DFT results

Crystal, Symmetry, Method, Average Drude plasma frequency [eV]
tetragonal BiIn, P4/nmm, "r2SCAN+rVV10, from the Fermi surface", 3.59
orthorhombic Au2LiSb, Pmmn, "r2SCAN, from the Fermi surface", 3.71
cubic Ta2Ca2O6F, Fd-3m, "r2SCAN+rVV10, from the Fermi surface", 0.58
orthorhombic W3Ta, Immm, "r2SCAN, from the Fermi surface", 6.47
MgInS2, Fd-3m, "r2SCAN, from the Fermi surface", 3.60
orthorhombic PtY, Cmcm, "r2SCAN, from the Fermi surface", 5.00
D019 Ni3Zr, -, "r2SCAN, from the Fermi surface", 2.42
orthorhombic NiCs6As2, Cmcm, "r2SCAN, from the Fermi surface", 1.76
rhombohedral Ca2AsS, R-3m, "r2SCAN, from the Fermi surface", 3.18
hexagonal Sb2Te, -, "r2SCAN+rVV10, from the Fermi surface", 1.11
rhombohedral InGeTe2, R-3m, "r2SCAN+rVV10, from the Fermi surface", 5.09
trigonal GaGe, P-3m1, "r2SCAN, from the Fermi surface", 3.22
Cu3Zn2Ga, P-3m1, "r2SCAN, from the Fermi surface", 8.67
monoclinic Tm11S15, C2/m, "r2SCAN, from the Fermi surface", 2.53
orthorhombic Sc2SbSe, Pmmn, "r2SCAN, from the Fermi surface", 3.30
rhombohedral Zn2HgAg2, R-3m, "r2SCAN+rVV10, from the Fermi surface", 7.14